PBEsol on HSE06 geometries gives hydrogen in an interstitial position complexed with lanthanum replacing hafnium in hafnon (HfSiO4) (charge +1, spin 1/2, about C1 symmetry, nucleus: Hf with 8 O at 2.03 to 2.30 Å, 2.08 Å from the atom with the most spin) (remark: the defect's images may have set the spin's place) a net spin within the atom's Voronoi cell of -0.009 electrons.
hybrid DFT (HSE06) predicts that carbon replacing oxygen complexed with carbon replacing oxygen in Hf1 O4 Zr1 (Pc) (polar orthorhombic phase, Hf and Zr in alternate (001) planes, charge +1, spin 1/2, on the O site with 2 Hf and 2 Zr at a mean 2.19 Å and the O site with 2 Hf and 2 Zr at a mean 2.19 Å, about C1 symmetry, nucleus: Zr with 6 O at 1.97 to 2.43 Å and 2 C at 2.28 to 2.32 Å, 2.28 Å from the atom with the most spin) (remark: this charge is never the stable one) has a net spin within the atom's Voronoi cell of 0.120 electrons, a local s-channel spin population (PAW-sphere projection) of 0.008 electrons, a p-projected spin magnetization within the atom's PAW sphere of 0.002 electrons, a d-projected spin magnetization within the atom's PAW sphere of 0.082 electrons and a f-projected spin magnetization within the atom's PAW sphere of 0.003 electrons.
PBEsol on HSE06 geometries gives Ga on As's site next to a vacancy of As in zinc-blende GaAs (F-43m) (charge +2, spin 1/2, about Cs symmetry, nucleus: As with 4 Ga at 2.43 to 2.46 Å, 4.02 Å from the atom with the most spin, mean of 2 alike) (remark: probably depends on the cell's size) a net spin within the atom's Voronoi cell of 0.022 electrons.
DD-PBE0 on HSE06 geometries predicts that Si on Zr's site next to Ta on Zr's site in monoclinic ZrO2 (P21/c) (charge 0, spin 1/2, about C1 symmetry, nucleus: Si with 3 O at 1.66 to 1.69 Å, part of the defect and with the most spin) (remark: this charge is never the stable one) has a net spin within the atom's Voronoi cell of 0.605 electrons.
r2SCAN on HSE06 geometries predicts that bromine replacing oxygen in monoclinic HfO2 (P2_1/c) (charge 0, spin 1/2, on the O site with 3 Hf at a mean 2.08 Å, about C1 symmetry, nucleus: Hf with 6 O at 2.08 to 2.24 Å and 1 Br at 2.49 Å, with the most spin) has a net spin within the atom's Voronoi cell of 0.330 electrons.
DD-PBE0 on HSE06 geometries predicts that Ru on C's site in C (Fd-3m) (charge +1, spin 1/2, about D2d symmetry, nucleus: Ru with 12 C at 1.82 to 2.58 Å, part of the defect and with the most spin) has a net spin within the atom's Voronoi cell of 0.763 electrons.
PBEsol on HSE06 geometries gives Nb on Al's site in alpha-Al2O3 (R-3c) (charge +1, spin 1/2, about C1 symmetry, nucleus: Nb with 6 O at 1.90 to 2.09 Å, part of the defect and with the most spin) a net spin within the atom's Voronoi cell of 0.730 electrons.
PBEsol on HSE06 geometries predicts that tantalum replacing aluminum in Al1 N1 (charge -1, spin 3/2, about Cs symmetry, nucleus: Ta with 5 N at 2.08 to 2.79 Å, part of the defect and with the most spin) (remark: sensitive to the k-mesh) has a net spin within the atom's Voronoi cell of 1.476 electrons.